Simulation summary

crystal & space group & case & functional & remark & result \\
\hline
hcp Ni & P63/mmc & Zn substituting for Ni, 1 in 36 & PBEsol+DMFT & - & largest lasting moment of a d shell in the paramagnet 0.338 μB; largest instantaneous moment of a d shell 1.043 μB \\
Co3Sn4 & R-3m & neutral Sn vacancy (6-fold site), 28-atom cell & DFT-PBEsol & - & density of states within about 0.4 eV of the Fermi level 0.948 states/eV per atom; spin polarisation near the Fermi level -16.09 %; net spin moment of the cell 3.587 μB; largest spin moment on one atom 0.908 μB \\
Mg$_2$Sc$_2$Ir$_4$B & I4/mmm, #139 & aluminum at the magnesium position (Al$_{\mathrm{Mg}}$), on 1 of 8 sublattice sites & hybrid DFT (HSE06) & - & density of states within about 0.4 eV of the Fermi level 0.203 states/eV per atom \\
wolframite-type InVO4 & P2/c & Na substituting for In, 1 in 4 & TM & doubtful: it includes the strain energy of another functional's geometry & substitution energy 3.72 eV \\
YSc$_4$Pd$_5$ & P4/mmm, #123 & gold at the palladium position (Au$_{\mathrm{Pd}}$) (site 2 of 3), on 1 of 20 sublattice sites & DFT (r2SCAN) & - & lattice constant a 3.353 Å; lattice constant c 16.57 Å; mean distance from the doped site to its 13 nearest neighbours 3.098 Å; change in volume per atom 0.410 % \\
MgY$_6$Ru$_5$ & Immm, #71 & - & mBEEF & - & density of states within about 0.4 eV of the Fermi level 0.574 states/eV per atom \\
TlCdSbBr$_6$ & P312, #149 & - & DFT-PBEsol & - & mean electron mass 1.04 electron masses \\
Fe$_2$NiTe$_2$ & - & gallium at the iron position (Ga$_{\mathrm{Fe}}$) in a sheet, on 1 of 8 sublattice sites & DFT (LDA) & - & density of states within about 0.4 eV of the Fermi level 0.849 states/eV per atom; spin polarisation near the Fermi level -26.04 %; largest spin moment on one atom 2.405 μB \\
titanium disulfide & P6$_3$mc, #186 & 2D sheet, 3-layer & r2SCAN+D3(BJ) & - & cleavage energy 0.42 J/m² \\
Rb$_2$AgTaS$_4$ & Fddd, #70 & (010) facet, 13.5 Å thick layer & hybrid DFT (HSE06) & - & calculated band gap 3.00 eV \\
Hf$_4$SiN$_3$ & P6$_3$/mmc, #194 & carbon at the nitrogen position (C$_{\mathrm{N}}$) (site 1 of 2), on 1 of 18 sublattice sites & DFT-PBEsol & doubtful: the k-mesh, or the interpolation on it, may be too coarse & density of states within about 0.4 eV of the Fermi level 0.340 states/eV per atom \\
Y6AuAg5 & P2/m & (001) surface, 7.6 Å film & PET-OMat-S (machine-learned potential) & - & surface energy 0.88 J/m² \\
MgY2Se3 & I4/mmm & (100) surface, 7.9 Å film & mBEEF & - & density of states within about 0.2 eV of the Fermi level 0.432 states/eV per atom \\
TiVO$_4$ & Pca2$_1$, #29 & antimony at the vanadium position (Sb$_{\mathrm{V}}$), on 1 of 8 sublattice sites & PBE0 & doubtful: the cells may differ in a second way, such as a distortion that only some of them made, so their differences needn't come from the stated change & calculated widest gap near the Fermi level 2.605 eV; calculated gap between filled and empty levels 2.605 eV \\
Ca3Ag2Zn & P4/mmm & (101) surface, 3.4 Å film & DFT (r2SCAN) & - & surface energy 0.84 J/m² \\
Mg$_3$WN$_3$ & Cmcm, #63 & (001) facet, 8.9 Å thick layer & DFT (r2SCAN) & - & mean distance to the nearest neighbour 2.010 Å; distance between the film's outermost nuclei 6.859 Å; shortest distance between two atoms 1.859 Å \\